Computed values

layered hexagonal (held flat) AlN with Mg on 8.33% of the cation sites and Ge on 8.33% of the cation sites, stress-free, one quasi-random Al40Mg4Ge4N48 cell by HSE06 on r2SCAN+rVV10 geometries (remark: not checked against measurements) => relative energy (wurtzite phase = 0) 223.9 meV per formula unit
In-Ga-Zn oxide (amorphous, 2:3:1 metal atomic ratio), O atom (bonded to 1 In and 2 Ga; 2.89 Å from the defect) at an O vacancy holding one H (charge +1; as H on metal; the missing O was bonded to 1 In and 2 Ga; nearest metals Ga at 1.6 Å, In at 2.5 Å, Ga at 2.8 Å, Ga at 2.8 Å and In at 3.2 Å) by LAK on r2SCAN geometries (remark: such values missed their lab check; a learned potential made the glass; includes a lasting rearrangement of the glass) => NQCC C_Q for ¹⁷O 3.59 MHz